At the optB88-vdW on rev-vdW-DF2 geometries level, an ordered monolayer of the phosphonic acid C11H25O4P (R-PO(OH)2 → RPO3H* + ½ H2, R = 11-hydroxyundecyl) on adsorbate-free RuAl(110) (3.99 molecules per nm², 1 per cell) (remark: not checked against measurements; r2SCAN+rVV10's magnetism here may be an artefact) shows a SAM formation energy per molecule vs the unfunctionalized surface and gas-phase precursor (negative if exothermic) of -3.35 eV.

At the BEEF-vdW on rev-vdW-DF2 geometries level, an ordered monolayer of the alkyne C20H38 (R-C≡CH → RCC* + ½ H2, R = octadecyl) on bare Al(111) substrate (3.63 molecules per nm², 1 per cell) (remark: not checked against measurements; a thicker slab binds a little more weakly) shows a SAM formation energy per molecule vs the unfunctionalized surface and gas-phase precursor (negative if exothermic) of -1.66 eV.